We ran rev-vdW-DF2//r2SCAN+rVV10 on a neutral S atom on Ge's site in clean (111) surface of germanium in its 2×2 adatom reconstruction (1.66 nm² slab cell) (remark: r2SCAN+rVV10 missed its lab check; includes a rearrangement of the surface) and found that its segregation energy from the sixth atomic layer to the top atomic layer (a site that bears an adatom), negative if favourable is -1.42 eV and its E_seg (layer 6 → layer 2), negative if favorable is -1.53 eV.